Task: estimate the r²SCAN+D3(BJ) result for Hg substituting for Mg in Mg2WPd9 [P4/mmm] (1 in 8).
Answer: density of states within about 0.4 eV of the Fermi level 0.604 states/eV per atom

Task: estimate the HISS+SOC result for RuSbAs(100) surface [P2_1/c] (10.8 Å film).
Answer: work function 4.58 eV

Task: estimate the r²SCAN result for a neutral strontium vacancy in Pb3SrS4 [Cmmm] (32-atom cell).
Answer: mean outward shift of the defect site's first shell of neighbours 0.113 Å and largest shift of a host atom 0.150 Å

Task: estimate the PBEsol result for an antimony-for-selenium substitution in Th2N2Se [P-3m1] (1 in 6) (remark: doubtful: the moment doesn't fit the electron count, so bands are partly filled on this k-mesh).
Answer: calculated widest gap near the Fermi level 0.729 eV and calculated gap between filled and empty levels 0.000 eV

Task: estimate the r²SCAN result for the (010) surface of InAlTe3 [P21/c] (4.1 Å film).
Answer: surface energy 0.24 J/m²

Task: estimate the PBEsol result for a magnesium-for-manganese substitution in MnAgSe2 [R3m] (1 in 7) (remark: not the ground state).
Answer: substitution energy -1.62 eV

Task: estimate the PET-OMat-S (machine-learned potential) result for IrV2C [P6_3/mmc].
Answer: shear modulus (Hill average) 139.1 GPa, Young's modulus (Hill average) 354.8 GPa, elastic constant C11 455.6 GPa, elastic constant C12 141.0 GPa, elastic constant C13 168.8 GPa and elastic constant C33 502.9 GPa

Task: estimate the r²SCAN result for plutonium(III) chloride(0001) surface [P6_3/m] (6.2 Å film) (remark: doubtful: the cell isn't fully relaxed).
Answer: density of states within about 0.2 eV of the Fermi level 1.156 states/eV per atom, spin polarisation near the Fermi level 100 % and largest spin moment on one atom 4.924 μB